Computed values

Within RPBE ΔSCF on r2SCAN+rVV10 geometries, a surface Ir atom (bonded to 9 Ir, and to As of the adsorbate; 0.1 Å above the adsorbate-free surface's top heavy atom) beside reacted AsH3 (split into As (on Ir) and 3 × H (on Ir)) on bare Ir(111) (coverage 0.98 per nm²) (remark: its lab check passed, but had no case like this; other products may be lower) is found to have an Ir 4f7/2 binding energy (referenced to the Fermi level, calibrated to one measured line) of 60.45 eV and a binding energy offset of the iridium 4f7/2 photoemission peak from the substrate's own peak of -0.35 eV.